Within rMS-RPBEl, HfZr2TiS6O2 (C2, #5) (remark: doubtful: the cell and its end members may not have kept one structure) is found to have a ΔE_mix vs. C222 HfZr2TiO8 and C222 HfZr2TiS8 of 177.6 meV/atom.